DFT results

| Crystal | Space group | Theory | Result |
|---|---|---|---|
| triclinic C10H24Br6Ga2P2 | P-1, no. 2 | r²SCAN+rVV10 | Ga 4s PDOS per atom integrated over occupied states 1.0; mean energy of the filled gallium 4s states measured from the valence band edge -6.65 eV; Ga 4p PDOS per atom integrated over occupied states 1.7; C 2p PDOS per atom integrated over occupied states 3.4; P 3p PDOS per atom integrated over occupied states 2.9; H 1s PDOS per atom integrated over occupied states 0.7 |
| monoclinic Mg4IrIn | C2/c, no. 15 | r²SCAN | Ir 5d PDOS per atom integrated over occupied states 8.6; iridium 5d band centre (filled states only, Fermi level at zero) -2.74 eV; In 5s PDOS per atom integrated over occupied states 1.7; indium 5s band centre (filled states only, Fermi level at zero) -5.63 eV; In 5p PDOS per atom integrated over occupied states 3.6; indium 5p band centre (filled states only, Fermi level at zero) -2.29 eV |
| cubic Ca4Rh7Sn6 | Im-3m, no. 229 | r²SCAN | Rh 4d PDOS per atom integrated over occupied states 8.6; rhodium 4d band centre (filled states only, Fermi level at zero) -1.98 eV; Sn 5s PDOS per atom integrated over occupied states 1.5; tin 5s band centre (filled states only, Fermi level at zero) -7.52 eV; Sn 5p PDOS per atom integrated over occupied states 2.9; tin 5p band centre (filled states only, Fermi level at zero) -2.67 eV |
| triclinic C7H7NO5S | P-1, no. 2 | r²SCAN+rVV10 | N 2p PDOS per atom integrated over occupied states 2.0; mean energy of the filled nitrogen 2p states measured from the valence band edge -7.31 eV; S 3p PDOS per atom integrated over occupied states 1.4; mean energy of the filled sulfur 3p states measured from the valence band edge -6.43 eV |
| monoclinic La3Ga4Al2 | C2/m, no. 12 | r²SCAN | La 5d PDOS per atom integrated over occupied states 2.0; lanthanum 5d band centre (filled states only, Fermi level at zero) -1.63 eV; La 4f PDOS per atom integrated over occupied states 0.1; lanthanum 4f band centre (filled states only, Fermi level at zero) -1.40 eV; Ga 4s PDOS per atom integrated over occupied states 1.0; gallium 4s band centre (filled states only, Fermi level at zero) -6.62 eV |
| Dy2Ni3B6 | Cmmm | r²SCAN | Dy 5d PDOS per atom integrated over occupied states 2.1; dysprosium 5d band centre (filled states only, Fermi level at zero) -3.79 eV; Ni 3d PDOS per atom integrated over occupied states 8.7; nickel 3d band centre (filled states only, Fermi level at zero) -2.62 eV; B 2p PDOS per atom integrated over occupied states 2.6; boron 2p band centre (filled states only, Fermi level at zero) -4.23 eV |
| orthorhombic BaPd2Au10 | Fmmm, no. 69 | r²SCAN | Ba 5p PDOS per atom integrated over occupied states 6.0; barium 5p band centre (filled states only, Fermi level at zero) -13.23 eV; Pd 4d PDOS per atom integrated over occupied states 9.4; palladium 4d band centre (filled states only, Fermi level at zero) -2.36 eV; Au 5d PDOS per atom integrated over occupied states 9.8; gold 5d band centre (filled states only, Fermi level at zero) -4.07 eV |
| VO2 | P4/ncc | r²SCAN+U | V 3d PDOS per atom integrated over occupied states 3.0; mean energy of the filled vanadium 3d states measured from the valence band edge -3.68 eV; O 2p PDOS per atom integrated over occupied states 4.8; mean energy of the filled oxygen 2p states measured from the valence band edge -4.17 eV |
| tetragonal TiTaBi | P4/nmm, no. 129 | r²SCAN+rVV10 | Ti 3d PDOS per atom integrated over occupied states 2.8; titanium 3d band centre (filled states only, Fermi level at zero) -1.35 eV; Ta 5d PDOS per atom integrated over occupied states 4.1; tantalum 5d band centre (filled states only, Fermi level at zero) -1.62 eV; Bi 6s PDOS per atom integrated over occupied states 1.8; bismuth 6s band centre (filled states only, Fermi level at zero) -10.79 eV |
| tetragonal BaScSn | P4/nmm, no. 129 | r²SCAN | Sn 5p PDOS per atom integrated over occupied states 4.0; tin 5p band centre (filled states only, Fermi level at zero) -1.71 eV |
| orthorhombic ZrNbAl2 | Pnma, no. 62 | r²SCAN | Zr 4d PDOS per atom integrated over occupied states 3.1; zirconium 4d band centre (filled states only, Fermi level at zero) -1.64 eV; Nb 4d PDOS per atom integrated over occupied states 4.3; niobium 4d band centre (filled states only, Fermi level at zero) -1.49 eV; Al 3p PDOS per atom integrated over occupied states 2.2; aluminum 3p band centre (filled states only, Fermi level at zero) -2.72 eV |
| hexagonal Y3IrIn5 | P-62m, no. 189 | r²SCAN | In 5p PDOS per atom integrated over occupied states 2.3; indium 5p band centre (filled states only, Fermi level at zero) -2.60 eV |